1. 4H-SZn (P6_3mc), S antisite on the Zn site, 2b position, fractional coordinates 1/3, 2/3, 0.25: DD-RSH-CAM emission linewidth at room temperature for hole capture by the -1 charge state 0.60 eV
2. YZnPO (R-3m), O vacancy: r2SCAN with HSE06 band edges (remark: further charges may be stable) emission linewidth at room temperature for electron capture by the +1 charge state 0.34 eV
3. rhombohedral NaSe2Sm (R-3m), Se vacancy: r2SCAN+rVV10 with HSE06 band edges (remark: further charges may be stable) emission linewidth at room temperature for hole capture by the +1 charge state 0.44 eV
4. rhombohedral Ag2O11Ta4 (R-3c), Ta vacancy, site multiplicity 6, Wyckoff letter b, coordinates 0, 0, 0: r2SCAN with HSE06 band edges (remark: further charges may be stable) emission linewidth at room temperature for electron capture by the -4 charge state 0.58 eV
5. monoclinic As2Se2Te (C2/m), substitutional Mn on the As site, on the 4i (0.3, 0, 0.86) site: r2SCAN+rVV10 with HSE06 band edges (remark: The perfect crystal gains by a distortion that a defect or a carrier set off in another calculation, so it is probably unstable at 0 K, and these numbers are for the undistorted form) emission linewidth at room temperature for electron capture by the 0 charge state 0.28 eV
6. chalcopyrite GeP2Zn (I-42d), Zn vacancy: r2SCAN with HSE06 band edges (remark: further charges may be stable) emission linewidth at room temperature for electron capture by the +1 charge state 0.27 eV
7. Ag2CdSnSeS3 (Cm), Sb on Sn's site: r2SCAN+rVV10 with HSE06 band edges emission linewidth at room temperature for hole capture by the 0 charge state 0.30 eV
8. scheelite LuNbO4 (I41/a), Lu on Nb's site: r2SCAN with HSE06 band edges (remark: further charges may be stable) emission linewidth at room temperature for electron capture by the -1 charge state 0.69 eV